{"formula": "Y₂MnAsO₈", "sg": "I4̄m2, no. 119", "case": "(100) face, d_slab = 3.5 Å", "xc": "r²SCAN+rVV10", "conduction band minimum below the vacuum level [eV]": 4.49}
{"formula": "Fr4HfTe4", "sg": "I-42m", "case": "(110) surface, 5.5 Å film", "xc": "DFT-PBEsol", "conduction band minimum below the vacuum level [eV]": 1.99}
{"formula": "TiSn3S3Se5", "sg": "Pm", "case": "sheet, 1 layer", "xc": "r²SCAN+D3(BJ)", "remark": "doubtful", "conduction band minimum below the vacuum level [eV]": 5.90}
{"formula": "HfNAt", "case": "isolated sheet", "xc": "DFT (LDA)", "conduction band minimum below the vacuum level [eV]": 4.29}
{"formula": "BeCd₂ZnS₄", "sg": "R3m, no. 160", "case": "(112̄0) face, d_slab = 9.6 Å", "xc": "HSE03", "conduction band minimum below the vacuum level [eV]": 3.66}
{"formula": "NaLi₂LaP₂", "sg": "P3̄m1, no. 164", "case": "(112̄0) face, d_slab = 10.7 Å", "xc": "optB86b-vdW", "conduction band minimum below the vacuum level [eV]": 2.92}
{"formula": "Ag₂CdSiSeTe₃", "sg": "Cm, no. 8", "case": "(010) face, d_slab = 4.4 Å", "xc": "DFT (r2SCAN)", "conduction band minimum below the vacuum level [eV]": 3.50}
{"formula": "cesium dibromoiodide (CsIBr₂)", "sg": "R3̄m, no. 166", "case": "(112̄0) face, d_slab = 6.4 Å", "xc": "DFT-PBEsol", "conduction band minimum below the vacuum level [eV]": 4.16}
{"formula": "UV₂O₆", "sg": "P3̄1m, no. 162", "case": "(112̄0) face, d_slab = 4.9 Å", "xc": "DFT (r2SCAN)", "remark": "doubtful", "conduction band minimum below the vacuum level [eV]": 4.59}
{"formula": "NaBaHgBi", "sg": "F4̄3m, no. 216", "case": "(110) face, d_slab = 11.3 Å", "xc": "hybrid DFT (HSE06)", "conduction band minimum below the vacuum level [eV]": 2.40}
{"formula": "HfZrSSe3", "sg": "Cm", "case": "sheet, 2 layers", "xc": "r²SCAN+D3(BJ)", "remark": "doubtful", "conduction band minimum below the vacuum level [eV]": 5.15}
{"formula": "Al₂Te₅", "sg": "C2/m, no. 12", "case": "isolated sheet, N = 3 layers", "xc": "HSE06+D3", "conduction band minimum below the vacuum level [eV]": 3.56}
{"formula": "HfTeSe₄", "sg": "P2/m, no. 10", "case": "isolated sheet, N = 2 layers", "xc": "vdW-DF2", "conduction band minimum below the vacuum level [eV]": 4.93}
{"formula": "RbKMgH₄", "sg": "I4mm, no. 107", "case": "(100) face, d_slab = 8.1 Å", "xc": "DFT (r2SCAN)", "conduction band minimum below the vacuum level [eV]": 0.43}
{"formula": "Y₂Cu₂O₅", "sg": "C2/m, no. 12", "case": "(010) face, d_slab = 7.8 Å", "xc": "DFT-PBEsol", "conduction band minimum below the vacuum level [eV]": 4.38}
{"formula": "GaAl4N5", "sg": "I4/m", "case": "(110) surface, 18.3 Å film", "xc": "DFT (LDA)", "conduction band minimum below the vacuum level [eV]": 2.87}
{"formula": "Rb₃AuI₂", "sg": "I4/mmm, no. 139", "case": "(100) face, d_slab = 5.1 Å", "xc": "SOGGA", "conduction band minimum below the vacuum level [eV]": 1.77}
{"formula": "Na₂ZrTeO₆", "sg": "R3̄, no. 148", "case": "(112̄0) face, d_slab = 11.1 Å", "xc": "DFT-PBEsol", "conduction band minimum below the vacuum level [eV]": 4.28}
{"formula": "SnPtSSe₃", "sg": "Cm, no. 8", "case": "isolated sheet, 1-layer", "xc": "vdW-DF2", "remark": "doubtful", "conduction band minimum below the vacuum level [eV]": 5.37}
{"formula": "Ge3Se2Te", "sg": "P21/m", "case": "(010) surface, 10.1 Å film", "xc": "DFT (LDA)", "conduction band minimum below the vacuum level [eV]": 4.50}
{"formula": "LiScF4", "sg": "I41/a", "case": "(001) surface, 7.5 Å film", "xc": "DFT (LDA)", "conduction band minimum below the vacuum level [eV]": 3.35}
{"formula": "Ga₂Se₅", "sg": "C2/m, no. 12", "case": "isolated sheet, N = 2 layers", "xc": "HSE12s", "conduction band minimum below the vacuum level [eV]": 3.76}
{"formula": "BeZnSn₂As₄", "sg": "I4̄, no. 82", "case": "(100) face, d_slab = 11.4 Å", "xc": "DFT (LDA)", "conduction band minimum below the vacuum level [eV]": 4.18}
{"formula": "CdHgAsBr", "sg": "Pmma, no. 51", "case": "isolated sheet, 1-layer", "xc": "SG4", "conduction band minimum below the vacuum level [eV]": 3.96}